Computed values

In$_3$Al$_3$P$_2$As$_4$ (#21) was studied in r2SCAN, where its a equals 5.822 Å, its unit cell dimension b equals 17.40 Å and its c-axis length equals 5.822 Å.
the lanthanum platinum aluminum germanide La$_2$Pt$_4$AlGe$_3$ (#115) was studied in HSEsol, where its density of states within about 0.4 eV of the Fermi energy equals 0.436 states/eV per atom.
A neutral oxygen interstitial defect in TaMoCN (#164) (32-atom cell, from the pure elements) was studied in PBEsol, where its E$_f$ equals 1.18 eV.
Pd substituting for Pt in NaPt3O4 (Pm-3n) (1 in 12) was studied in r2SCAN+rVV10, where its density of states within about 0.4 eV of the Fermi energy equals 0.193 states/eV per atom.
the cobalt platinum telluride Co$_2$PtTe$_4$ (#227) was studied in OFR2, where its density of states within about 0.4 eV of the Fermi energy equals 0.453 states/eV per atom.
Within r2SCAN+rVV10, the (111) face of manganese rhodium boride Mn$_2$Rh$_6$B (#225) (8.9 Å film) (remark: doubtful: it includes the strain energy of another functional's geometry) is found to have a surface energy of 2.38 J/m^2.
Within sX-LDA, the (100) face of cesium cadmium indium phosphide CsCdInP$_2$ (#12) (13.7 Å film) is found to have an electron affinity of 2.96 eV.
Within optB88-vdW, a neutral sulfur-on-selenium antisite (site 1 of 5) in ordered TaMoS$_{1.5}$Se$_{2.5}$ (#156) (48-atom cell) is found to have a density of states within about 0.4 eV of the Fermi energy of 0.375 states/eV per atom.
Within r2SCAN, a gold-on-iridium substitution in intermetallic Zr$_5$Ir$_3$ (#193) (16.7% Au) is found to have an a of 8.114 Å, a c-axis length of 5.486 Å, a mean dopant-site bond length (CN = 11) of 2.981 Å and a volumetric strain based on volume per atom of 1.377 %.
Within r2SCAN+D4, the calcium antimonide CaSb (#194) is found to have an enthalpy of formation of -1.10 eV atom⁻¹.
Within HSE06, CaC$_2$N$_2$S$_2$ (#2) is found to have a computed largest energy gap near the Fermi level of 4.644 eV and a computed ε(lowest unoccupied) − ε(highest occupied) of 4.644 eV.
the cadmium mercury telluride Cd$_2$HgTe$_3$ (#156) was studied in HISS, where its computed largest energy gap near the Fermi level equals 1.110 eV and its computed ε(lowest unoccupied) − ε(highest occupied) equals 1.110 eV.